At the LAK level, Pt₂NiZn (space group Pmmm) (ferromagnetic order) (remark: doubtful: it includes the strain energy of another functional's geometry) shows a formation energy of -0.4 eV per atom.